Simulation summary

Compound  Case  Theory  Remark  Result
amorphous oxide of In and Ga in the atomic ratio 1:2  Ga atom (neighbours O at 1.87, 1.96, 1.97 and 2.00 Å; H at 1.70 Å; nearest metal Ga at 3.04 Å; 1.7 Å from the defect) at an O vacancy holding one H (charge -1; as H on metal; the missing O was bonded to 3 In and 1 Ga; nearest metals Ga at 1.8 Å, In at 2.2 Å, In at 2.4 Å, In at 2.7 Å and Ga at 2.8 Å)  HSE06 on r2SCAN geometries  such values missed their lab check; a learned potential made the glass; metals trap two of the electrons, and in HSE06 such forms are almost never as stable as charge +1; includes a lasting rearrangement of the glass; the sign means little, as η is near 1  ⁷¹Ga quadrupole coupling constant (C_Q) -8.6 MHz; EFG asymmetry parameter η 0.90
amorphous Ga2O3  Ga atom (bonded to 5 O; 2.58 Å from the defect) at interstitial H (charge -1; as H on metal; nearest metals Ga at 1.5 Å, Ga at 2.6 Å, Ga at 2.6 Å, Ga at 2.7 Å and Ga at 3.4 Å)  HSE06 on r2SCAN geometries  such values missed their lab check; a learned potential made the glass; usually not the lowest form at this charge  ⁷¹Ga quadrupole coupling constant (C_Q) 19.3 MHz
amorphous In-Ga oxide (In:Ga = 1:5)  Ga atom (bonded to 4 O; 3.30 Å from the defect) at an O vacancy (charge +2; the missing O was bonded to 1 In and 2 Ga; nearest metals Ga at 1.9 Å, In at 2.2 Å, Ga at 2.3 Å, Ga at 3.2 Å and Ga at 3.3 Å)  HSE06 on r2SCAN geometries  such values missed their lab check; a learned potential made the glass  ⁷¹Ga quadrupole coupling constant (C_Q) 11.7 MHz
amorphous oxide of Ga and Zn in the atomic ratio 5:1  Ga atom (bonded to 4 O; 3.53 Å from the defect) at interstitial H (charge -1; as H on metal; nearest metals Zn at 1.7 Å, Ga at 1.7 Å, Ga at 2.6 Å, Ga at 2.6 Å and Ga at 3.3 Å)  LAK on r2SCAN geometries  such values missed their lab check; a learned potential made the glass; usually not the lowest form at this charge  ⁷¹Ga quadrupole coupling constant (C_Q) 15.7 MHz
amorphous oxide of Ga and Zn in the atomic ratio 2:1  Ga atom (bonded to 4 O; 2.50 Å from the defect) at an O vacancy holding one H (charge -1; as H on metal; the missing O was bonded to 2 Ga and 1 Zn; nearest metals Ga at 1.7 Å, Zn at 2.0 Å, Ga at 2.5 Å, Zn at 3.0 Å and Ga at 3.1 Å)  LAK on r2SCAN geometries  such values missed their lab check; a learned potential made the glass; metals trap two of the electrons  ⁷¹Ga quadrupole coupling constant (C_Q) 31.2 MHz